First-principles data

3C-silicon carbide (No. 216), substitutional tungsten impurity at the carbon site (WC), charge +2, W relaxed off the site, no free-carrier scattering
functional: r²SCAN + T-matrix and Boltzmann transport
remark: this method missed its lab check on dopants that give free carriers; the defect's scattering is probably a little low; may not be converged in the phonon mesh; rough, as it's largely extrapolated to long waves
κL at 300 K with 1 × 10²¹ defects/cm³: 37.1 W/(m K)